Calculated properties

Compound & Space group & Case & Functional & Remark & Result \\
\hline
orthorhombic TiY$_2$O$_5$ & - & electron transport & r²SCAN+SOC & - & thermopower at 300 K for a doping level of 1e+21 cm⁻³ -79 uV/K \\
InScSr$_2$S$_5$ & Cmc2$_1$ & electron transport & HSE06+SOC & - & thermopower at 300 K for a doping level of 1e+21 cm⁻³ -26 uV/K \\
GaInZn$_2$O$_5$ & P6$_3$/mmc & p-type conduction & r²SCAN+SOC & - & thermopower at 300 K for a doping level of 1e+18 cm⁻³ 698 uV/K; thermopower at 300 K for a doping level of 1e+19 cm⁻³ 500 uV/K; thermopower at 300 K for a doping level of 1e+20 cm⁻³ 307 uV/K; thermopower at 300 K for a doping level of 1e+21 cm⁻³ 138 uV/K \\
InHgPSe & R3m & p-type conduction & HSE06+SOC & - & thermopower at 300 K for a doping level of 1e+18 cm⁻³ 396 uV/K; thermopower at 300 K for a doping level of 1e+19 cm⁻³ 223 uV/K; thermopower at 300 K for a doping level of 1e+20 cm⁻³ 112 uV/K; thermopower at 300 K for a doping level of 1e+21 cm⁻³ 42 uV/K \\
LaSc(BO3)2 & R-3 & electrons & HSE06+SOC & - & thermopower at 300 K for a doping level of 1e+18 cm⁻³ -655 uV/K; thermopower at 300 K for a doping level of 1e+19 cm⁻³ -457 uV/K; thermopower at 300 K for a doping level of 1e+20 cm⁻³ -263 uV/K; thermopower at 300 K for a doping level of 1e+21 cm⁻³ -99 uV/K \\
PbO$_2$ & C2/m & p-type conduction & HSE06+SOC & - & thermopower at 300 K for a doping level of 1e+18 cm⁻³ 706 uV/K; thermopower at 300 K for a doping level of 1e+19 cm⁻³ 508 uV/K; thermopower at 300 K for a doping level of 1e+20 cm⁻³ 312 uV/K; thermopower at 300 K for a doping level of 1e+21 cm⁻³ 143 uV/K \\
La$_4$Ca$_3$O$_9$ & R3 & electron transport & HSE06+SOC & - & thermopower at 300 K for a doping level of 1e+21 cm⁻³ -16 uV/K \\
Sr$_2$GeTe$_2$S$_2$ & P2$_1$/m & p-type conduction & HSE06+SOC & - & thermopower at 300 K for a doping level of 1e+21 cm⁻³ 21 uV/K \\
inverse perovskite PbYb$_3$O & - & electron transport & HSE06+SOC & - & thermopower at 300 K for a doping level of 1e+18 cm⁻³ -138 uV/K; thermopower at 300 K for a doping level of 1e+19 cm⁻³ -231 uV/K; thermopower at 300 K for a doping level of 1e+20 cm⁻³ -87 uV/K; thermopower at 300 K for a doping level of 1e+21 cm⁻³ -12 uV/K \\
Bi$_2$Te$_4$O$_{11}$ & P2$_1$/c & p-type conduction & HSE06 & The holes are so heavy that they may hop rather than move in bands, which the calculation assumes & thermopower at 300 K for a doping level of 1e+18 cm⁻³ 682 uV/K; thermopower at 300 K for a doping level of 1e+19 cm⁻³ 483 uV/K; thermopower at 300 K for a doping level of 1e+20 cm⁻³ 286 uV/K; thermopower at 300 K for a doping level of 1e+21 cm⁻³ 94 uV/K \\
YbB6 & Pm-3m & electrons & HSE06+SOC & - & thermopower at 300 K for a doping level of 1e+18 cm⁻³ -39 uV/K; thermopower at 300 K for a doping level of 1e+19 cm⁻³ -48 uV/K; thermopower at 300 K for a doping level of 1e+20 cm⁻³ -88 uV/K; thermopower at 300 K for a doping level of 1e+21 cm⁻³ -17 uV/K \\
ScGeSe$_3$ & Cmc2$_1$ & electron transport & HSE06+SOC & - & thermopower at 300 K for a doping level of 1e+21 cm⁻³ 1 uV/K \\
CdS & P6$_3$mc & electron transport & r²SCAN+SOC & - & thermopower at 300 K for a doping level of 1e+20 cm⁻³ -26 uV/K \\
Sr$_2$BaTe$_3$ & P$\bar{3}$m1 & p-type conduction & HSE06+SOC & - & thermopower at 300 K for a doping level of 1e+21 cm⁻³ 22 uV/K \\
NiTa$_2$S$_5$ & Cmcm & p-type conduction & HSE06+SOC & - & thermopower at 300 K for a doping level of 1e+21 cm⁻³ 13 uV/K \\
Ca3(BH4)3(BO3) & Cmc21 & electrons & r²SCAN+SOC & - & thermopower at 300 K for a doping level of 1e+21 cm⁻³ -31 uV/K \\